θ-Al2O3 (space group C2/m), N on O's site next to Si on Al's site, charge +1, spin 1/2, on the Al site with 4 O at a mean 1.77 Å and the O site with 3 Al at a mean 1.79 Å, about C1 symmetry, nucleus: Al with 3 O at 1.74 to 1.78 Å and 1 N at 1.86 Å, 1.86 Å from the atom with the most spin / HSE06 (remark: the isotropic part lacks core polarization) / isotropic hyperfine parameter a for ²⁷Al: -29.7 MHz / ²⁷Al dipolar hyperfine coupling b (A∥ = a_iso + 2b): -0.56 MHz
wurtzite AlN (space group P63mc), Zr on Al's site next to a vacancy of N, charge +1, spin 1/2, about Cs symmetry, nucleus: Al with 3 N at 1.86 to 1.90 Å, 2.91 Å from the atom with the most spin / DD-PBE0 on HSE06 geometries (remark: the isotropic part lacks core polarization) / isotropic hyperfine parameter a for ²⁷Al: 108 MHz / ²⁷Al dipolar hyperfine coupling b (A∥ = a_iso + 2b): 14.3 MHz